Calculated properties

formula  case  theory  remark  result
O₂ on the (111) face of fluorinated bixbyite Y₂O₃ with 3.1 bridging F/nm²  coverage 0.52 × 10¹⁴ cm⁻², molecular state  r²SCAN+rVV10  -  total Bader charge summed over the adsorbate atoms, net of nuclear charge -0.05 e; ΔE_vac on adsorption -0.04 eV; absolute Hirshfeld spin moment of the adsorbate 1.91 Bohr magnetons
interstitial chlorine in amorphous Ga₂O₃  at a site where it rests at charge -1 as a chloride ion, with Cl bonded to Ga at 2.30 Å, Fermi level at the conduction band minimum, against ½Cl2  DD-PBE0  a learned potential made the glass; not checked against measurements; one site in one model  formation energy in charge state -1 -1.65 eV
an antiparallel bilayer of HfSe2 sliding from AbC AcB to AbC BaC stacking  at -4% biaxial strain, sites lettered from the bottom, anions in capitals  r²SCAN+rVV10  not checked against measurements  shear domain-wall energy per unit length in the FK model 0.696 eV/nm; EDW (tensile wall, FK model) 1.135 eV/nm; width of a tensile domain wall in the Frenkel–Kontorova model 7.92 nm
an isolated pair of neutral Cr and Ba atoms  lowest electronic state found, spin-unrestricted  scalar-relativistic r²SCAN  spin-contaminated, so the true ground state's may differ  excess of α over β electrons at an interatomic distance of 0.4 Å 2; excess of α over β electrons at an interatomic distance of 1.3 Å 0.00; excess of α over β electrons at an interatomic distance of 1.4 Å 0.00; excess of α over β electrons at an interatomic distance of 1.5 Å 0.00; excess of α over β electrons at an interatomic distance of 1.6 Å 0.00; excess of α over β electrons at an interatomic distance of 1.8 Å 2